r²SCAN gives C on N's site next to Ti on Al's site in wurtzite AlN (P63mc) (in its lowest form at each charge) (remark: not checked against measurements) an Ω_rel at q = 0 of 5.9 Å^3, a formation energy sensitivity to equibiaxial tensile strain in the (001) plane for the defect with charge 0, ∂E_form/∂ε of -181 meV/% and a dE_f/dε (uniaxial stress ∥ [100], tensile ε > 0, q = 0) of -65 meV/%.